First-principles data

At the r²SCAN level, monoclinic Nb4CoGa (Pm) shows a maximum on-site magnetic moment of 1.60 Bohr magnetons, a magnetisation μ0M of 0.00 T and a modulus of the electron spin polarization P(EF) of 0.00 %. According to a learned potential, on a structure that the potential relaxed and DFT didn't, orthorhombic PdPtCdPb (Cmcm) has a volume of the MLFF-optimized structure without DFT optimization of 18.42 Å^3/atom, a formation energy from a machine-learning potential on its own relaxed structure without DFT relaxation of -0.297 eV atom⁻¹ and a MLIP energy above competing phases (MLIP-relaxed structure, no DFT relaxation) of 53 meV per atom. According to r²SCAN, the (0 1 0) surface plane of orthorhombic Sr7In3O2 (Cmmm) has a r²SCAN adsorption energy E_ads of molecularly adsorbed N2 of -1.03 eV. At the r2SCAN+rVV10 level, monoclinic Bi3SbS6 (P21/m) shows a calculated band gap of 1.03 eV. At the r2SCAN+rVV10 level, rhombohedral Cs2Dy2SeS3 (R-3m) (remark: 4f levels left out) shows a calculated band gap of 2.25 eV. According to r2SCAN+rVV10, B1 InSe has a bulk elastic modulus of 61 GPa. In the lab, InSe (Fm-3m) shows a bulk modulus of 51.2 GPa (rock-salt, high-pressure phase, equation of state extrapolated to zero pressure, powder XRD). According to r²SCAN, AgCu4Pt3O8 (P2/m) has a V/N of 12.0 Å^3/atom. According to r²SCAN, tetragonal Ni8Ir (I4/mmm) has a modulus of elasticity in shear of 111 GPa and a tensile modulus of 287 GPa. According to r²SCAN, tetragonal Na2NdHSiO4 (I4/mcm) has a V/N of 11.7 Å^3/atom. At the r²SCAN level, monoclinic WAl3 (C2/m) shows a D_calc of 7.35 g/cm^3, an energy above the lowest-energy combination of other phases of -4 meV per atom, a cohesive energy (E_coh) of 4.89 eV atom⁻¹ and a total density of states (TDOS) at EF of 0.04 per eV per atom. According to r²SCAN, the (1 0 0) surface plane of delta′-Ti2N has a WF of 3.26 eV. At the r²SCAN level, Y3AlO6 (P21/c) shows a formation energy per atom of -3.65 eV atom⁻¹. At the r²SCAN level, tetragonal Y10Pt5Sb (P4/nbm) (remark: the magnetic order is undecided) shows a maximum on-site magnetic moment of 0.06 Bohr magnetons, a magnetisation μ0M of 0.03 T and a modulus of the electron spin polarization P(EF) of 1 %. At the r²SCAN level, monoclinic BaAg7FeV7F48 (Cm) shows a D_calc of 4.05 g/cm^3, an energy above the lowest-energy combination of other phases of 20 meV per atom and a cohesive energy (E_coh) of 4.19 eV atom⁻¹. According to r²SCAN, rhombohedral KSc2Hf5N8 (R-3m) has an area fraction of the dominant facet family in the Wulff shape of 59 %, a degree of elongation of the equilibrium particle shape of 1 and a sphericity (Wulff construction) of 0.71. According to r²SCAN, the (0 0 1) surface plane of orthorhombic SrIrO3 has a γ_surf of 1.32 J/m2.